Formula  Symmetry  Theory  Mean bond length between the V site and its 3 nearest neighbours [Å]
VNb5N3  #8  r2SCAN  2.057
V2Ti2CN  #6  r2SCAN  2.004
Ta2V4CN2  C2  r2SCAN  2.034
VTaC  #11  r2SCAN  2.050